Compound  Symmetry  Case  Functional  Calculated band gap [eV]
thenardite (Na2SO4)  Fddd  +1.5% biaxial strain in the (001) plane  HSE06@PBE  7.03
ZrNbSi2  Pmmm  at 2.5 GPa  GGA-PBEsol  0.00